{"compound": "Nb₂SSe₃", "space_group": "P3̄m1, trigonal", "method": "PBE+D3(BJ)", "remark": "doubtful", "N(E) within ~0.4 eV of E_F [states/eV per atom]": 0.700}
{"compound": "WTa₃C₂", "space_group": "P3m1, trigonal", "method": "TPSS", "N(E) within ~0.4 eV of E_F [states/eV per atom]": 0.311}
{"compound": "CuSnO2", "space_group": "Pmm2", "method": "rev-vdW-DF2", "N(E) within ~0.4 eV of E_F [states/eV per atom]": 0.378, "spin polarization near E_F [%]": 1.84, "largest on-site spin moment [μB]": 0.390}
{"compound": "LaSi₆", "space_group": "Cmcm, orthorhombic", "method": "r²SCAN+D3(BJ)", "N(E) within ~0.4 eV of E_F [states/eV per atom]": 0.388}
{"compound": "Cr₃MoO₈", "space_group": "Cmmm, orthorhombic", "system": "at p = 6 GPa", "method": "PBE", "N(E) within ~0.4 eV of E_F [states/eV per atom]": 0.348, "spin polarization near E_F [%]": 80.94, "largest on-site spin moment [μB]": 2.055}
{"compound": "B₇N₄P₃", "space_group": "R3m, rhombohedral", "system": "(0001)-plane biaxial strain: -1.5%", "method": "PBEsol", "N(E) within ~0.4 eV of E_F [states/eV per atom]": 0.064, "strain energy [meV per atom]": 6.017, "average of the two in-plane principal stresses (tension taken as positive) [GPa]": -7.933}
{"compound": "Ge₃Si₅C₄", "space_group": "Pm, monoclinic", "system": "at p = 10 GPa", "method": "PBEsol", "N(E) within ~0.4 eV of E_F [states/eV per atom]": 0.178}
{"compound": "Nb₂Se₃Te", "space_group": "P6̄m2, hexagonal", "system": "ordering with P3m1 symmetry, 15% of pairs unlike", "method": "PBE+D3(BJ)", "remark": "doubtful", "N(E) within ~0.4 eV of E_F [states/eV per atom]": 0.737}